Simulation summary

SrWN3 (P1), at 300 K by DFT-r2SCAN → median speed of the phonons responsible for heat conduction along the hardest heat-flow direction 1.9 km s⁻¹, median lifetime of phonons carrying heat along the worst-conducting direction 14 ps
trigonal Ag2GeO6Te (P-31c, no. 163), for T = 300 K by DFT-r2SCAN → median speed of the phonons responsible for heat conduction along the hardest heat-flow direction 2.6 km s⁻¹, median lifetime of phonons carrying heat along the worst-conducting direction 4.2 ps
rhombohedral ErNaO2 (R-3m, no. 166), for T = 600 K by DFT-r2SCAN → median speed of the phonons responsible for heat conduction along the hardest heat-flow direction 2.0 km s⁻¹, median lifetime of phonons carrying heat along the worst-conducting direction 7.7 ps
monoclinic FO4PV (C2/c, no. 15), for T = 600 K by r²SCAN+U → median speed of the phonons responsible for heat conduction along the hardest heat-flow direction 2.1 km s⁻¹, median lifetime of phonons carrying heat along the worst-conducting direction 2.7 ps
monoclinic TaS3 (P21/m), at 300 K by r²SCAN+rVV10 → median group velocity of heat-carrying phonons along the direction of highest thermal conductivity 2.0 km s⁻¹, κ-weighted median phonon lifetime for transport along the most conductive direction 14 ps
orthorhombic BiCsTe3Zn (Cmcm, no. 63), for T = 300 K by r²SCAN+rVV10 → median speed of the phonons responsible for heat conduction along the hardest heat-flow direction 0.80 km s⁻¹, median lifetime of phonons carrying heat along the worst-conducting direction 18 ps
orthorhombic B2C2Mg (Pnnm, no. 58), for T = 300 K by DFT-r2SCAN → median group velocity of heat-carrying phonons along the direction of highest thermal conductivity 7.2 km s⁻¹, κ-weighted median phonon lifetime for transport along the most conductive direction 3.4 ps
tetragonal AgTi2 (I4/mmm, no. 139), for T = 300 K by DFT-r2SCAN → median speed of the phonons responsible for heat conduction along the hardest heat-flow direction 2.4 km s⁻¹, median lifetime of phonons carrying heat along the worst-conducting direction 11 ps
orthorhombic BaSe4Y2 (Pnma, no. 62), for T = 600 K by r²SCAN+rVV10 → median speed of the phonons responsible for heat conduction along the hardest heat-flow direction 1.4 km s⁻¹, median lifetime of phonons carrying heat along the worst-conducting direction 6.7 ps
triclinic InSe3 (P1, no. 1), for T = 300 K by r²SCAN+rVV10 → median group velocity of heat-carrying phonons along the direction of highest thermal conductivity 1.2 km s⁻¹, κ-weighted median phonon lifetime for transport along the most conductive direction 13 ps
monoclinic Br6GdSc (C2, no. 5), for T = 300 K by r²SCAN+rVV10 → median group velocity of heat-carrying phonons along the direction of highest thermal conductivity 1.0 km s⁻¹, κ-weighted median phonon lifetime for transport along the most conductive direction 9.2 ps
CdI2-type I2V (P-3m1, no. 164), for T = 600 K by r²SCAN+U+rVV10 → median speed of the phonons responsible for heat conduction along the hardest heat-flow direction 0.76 km s⁻¹, median lifetime of phonons carrying heat along the worst-conducting direction 11 ps
rhombohedral BiTe3Y (R3m, no. 160), for T = 300 K by r²SCAN+rVV10 → median group velocity of heat-carrying phonons along the direction of highest thermal conductivity 1.1 km s⁻¹, κ-weighted median phonon lifetime for transport along the most conductive direction 21 ps
tetragonal ordered Mg0.8Cd0.2S (I-4m2, no. 119), for T = 300 K by DFT-r2SCAN → median speed of the phonons responsible for heat conduction along the hardest heat-flow direction 2.7 km s⁻¹, median lifetime of phonons carrying heat along the worst-conducting direction 130 ps
trigonal AgIrO6Pt (P-31c, no. 163), for T = 300 K by DFT-r2SCAN → median group velocity of heat-carrying phonons along the direction of highest thermal conductivity 2.0 km s⁻¹, κ-weighted median phonon lifetime for transport along the most conductive direction 16 ps
trigonal MnS2 (P-3m1, no. 164), for T = 300 K by r²SCAN+rVV10 → median speed of the phonons responsible for heat conduction along the hardest heat-flow direction 0.89 km s⁻¹, median lifetime of phonons carrying heat along the worst-conducting direction 20 ps
monoclinic CrCsO7V2 (P2/c, no. 13), for T = 600 K by r²SCAN+U → median group velocity of heat-carrying phonons along the direction of highest thermal conductivity 1.8 km s⁻¹, κ-weighted median phonon lifetime for transport along the most conductive direction 2.4 ps
InBr3 (C2/m), at 600 K by r²SCAN+rVV10 → median speed of the phonons responsible for heat conduction along the hardest heat-flow direction 0.98 km s⁻¹, median lifetime of phonons carrying heat along the worst-conducting direction 8.6 ps
orthorhombic CdRbTbTe3 (Cmcm, no. 63), for T = 300 K by r²SCAN+rVV10 → median group velocity of heat-carrying phonons along the direction of highest thermal conductivity 1.2 km s⁻¹, κ-weighted median phonon lifetime for transport along the most conductive direction 10 ps
rhombohedral Cr4Se8Sn (R-3m, no. 166), for T = 300 K by DFT-r2SCAN → median group velocity of heat-carrying phonons along the direction of highest thermal conductivity 1.5 km s⁻¹, κ-weighted median phonon lifetime for transport along the most conductive direction 10 ps
rhombohedral HfS2 (R-3m, no. 166), for T = 600 K by r²SCAN+rVV10 → median speed of the phonons responsible for heat conduction along the hardest heat-flow direction 1.5 km s⁻¹, median lifetime of phonons carrying heat along the worst-conducting direction 21 ps
orthorhombic MnS5Sr2Zr (Cmc2_1, no. 36), for T = 600 K by DFT-r2SCAN → median group velocity of heat-carrying phonons along the direction of highest thermal conductivity 1.5 km s⁻¹, κ-weighted median phonon lifetime for transport along the most conductive direction 1.5 ps
orthorhombic Ca2HfO4 (Pbam, no. 55), for T = 300 K by DFT-r2SCAN → median group velocity of heat-carrying phonons along the direction of highest thermal conductivity 3.0 km s⁻¹, κ-weighted median phonon lifetime for transport along the most conductive direction 6.2 ps
triclinic ordered GeSe0.75S0.25 (P-1, no. 2), for T = 300 K by r²SCAN+rVV10 → median group velocity of heat-carrying phonons along the direction of highest thermal conductivity 1.6 km s⁻¹, κ-weighted median phonon lifetime for transport along the most conductive direction 16 ps